BaNiPaS3 (Cmcm) | r2SCAN | sizes of spin moments (with spin-orbit coupling, Pa) 0.63 μB
Pu2N2Te (I4/mmm) | r2SCAN | sizes of spin moments (with spin-orbit coupling, Pu) 3.52 μB | sizes of spin moments (with spin-orbit coupling, N) 0.25 μB | sizes of spin moments (with spin-orbit coupling, Te) 0.14 μB | net spin moment (with spin-orbit coupling) 7.71 μB per formula unit
Ta4FeCo (I422) | r2SCAN | sizes of spin moments (with spin-orbit coupling, Fe) 1.75 μB | sizes of spin moments (with spin-orbit coupling, Co) 0.74 μB
Hf2TiAgN (P4/mmm) | r2SCAN | sizes of spin moments (with spin-orbit coupling, Ti) 0.41 μB
Y3CmZr4O14 (R-3m) | r2SCAN | sizes of spin moments (with spin-orbit coupling, Cm) 6.24 μB | net spin moment (with spin-orbit coupling) 6.83 μB per formula unit
TiMnTeO6 (P-31c) | r2SCAN+U | sizes of spin moments (with spin-orbit coupling, Mn) 4.35 μB
Ta-Mn-Pt compound TaMn2Pt3 (P4/mmm) | r2SCAN | sizes of spin moments (with spin-orbit coupling, Mn) 4.03 μB
thallium uranium neptunium sulfide Tl2UNpS6 (P21/c) | r2SCAN+rVV10 | sizes of spin moments (with spin-orbit coupling, U) 0.15 μB | sizes of spin moments (with spin-orbit coupling, Np) 2.70 μB | net spin moment (with spin-orbit coupling) 2.84 μB per formula unit